Computed values

Formula  Symmetry  Case  Functional  Electronic DOS in a window of about ±0.4 eV centered on the Fermi energy [states/eV per atom]
rhombohedral NiCoMo2Si2  No. 160  substitutional Zn impurity at the Si site (Zn_Si) (4-fold site), 1/8 substitution  r2SCAN+rVV10+SOC  1.075
orthorhombic Ga2IrHf5  No. 69  substitutional Zr impurity at the Hf site (Zr_Hf) (6-fold site), 1/20 substitution  MS-B86bl  1.000